Computed values

compound & space group & case & lab value & functional & remark & result \\
\hline
Al2HfO6Sr & #123 & - & - & WC & - & mean electron mass 0.55 electron masses \\
Au4Ag & C2/m & +0.5% uniaxial strain along [010] & - & PET-OMAD-S (machine-learned potential) & - & volume 16.9 Å³ per atom \\
InLiO & #12 & - & - & PBE+D3 & doubtful: it includes the strain energy of another functional's geometry & energy of formation -1.12 eV per atom \\
BiCs2I6Na & #123 & P4/mmm order with 33% unlike pairs & - & PBEsol+D3 & doubtful: it includes the strain energy of another functional's geometry & energy relative to the Fm-3m order 67.76 meV/atom \\
AlInB2Sb4 & P-4m2 & +2% biaxial strain in the (110) plane & - & PBE & - & volume 25.7 Å³ per atom \\
GeN4Si2 & #6 & -0.75% biaxial strain in the (100) plane & - & PBE & - & mean electron mass 0.41 electron masses \\
CdGaInTe4 & #16 & - & - & PBEsol+D3(BJ) & - & mean electron mass 0.11 electron masses \\
O10Sr4V3 & #12 & - & - & r²SCAN & - & net moment 0.18 μB per atom \\
Ga3Ge & #221 & - & - & PET-OMat-S (machine-learned potential) & - & volume 19.1 Å³ per atom \\
BaO6PbZr2 & #123 & -1% biaxial strain in the (001) plane & - & LDA & - & energy relative to the unstrained cell 3.670 meV/atom; mean in-plane stress, positive in tension -4.284 GPa \\
AlO3Y & #140 & - & AlO3Y (perovskite, Pnma): formation enthalpy = -1813.4 kJ/mol (298 K) & WC & doubtful: it includes the strain energy of another functional's geometry & energy of formation -3.38 eV per atom \\
MgSiSb2 & I-42d & - & - & PBE & - & energy relative to the Pna21 structure -5.62 meV/atom \\